Simulation summary

According to GGA-PBEsol, La₄As₂SSe₂ (space group No. 12) (uniaxial strain ε = +2% along [010]) has a mean atomic volume of 27 A^3/atom.
At the HSE level, Zr₅Se₆Te₄ (space group No. 164) (biaxially strained by -0.5% in the (0001) plane) shows a density of electronic states g(E) within roughly 0.4 eV on either side of the Fermi level of 0.178 states/eV per atom.
According to GGA-PBEsol, the Mo-Co-Pt-Al compound MoCo₅PtAl (space group No. 38) has a mean atomic volume of 12 A^3/atom.
According to r²SCAN+rVV10, magnesium vanadium oxide (MgV₅O₁₂) (space group No. 5) (uniaxial strain ε = +2% along [100]) (remark: doubtful: the result may owe much to the strain of another method's geometry) has a calculated electronic band gap of 0.4 eV.
According to PBEsol+DMFT, strontium vanadium oxide (SrV₂O₄) (space group No. 63) (same cell size and shape as CaV₂O₄) has a highest long-lived on-site d-electron moment in the paramagnetic (PM) phase of 0.804 μ_B, a max. instantaneous d moment of 1.767 μ_B and a quasiparticle mass enhancement of 2.295.
According to r²SCAN, Zn₂Pb₄Se₃Te₃ (space group No. 12) has a heat of formation of -0.5 eV/atom.
According to r²SCAN+D3(BJ), C₁₆H₈Br₈GaS₄Se₈ (space group No. 15) (uniaxial strain ε = +0.5% along [001]) has a calculated electronic band gap of 0.0 eV.
At the HSE level, Al₃Cu₂CoTaScLi (space group No. 6) shows a mean atomic volume of 15 A^3/atom.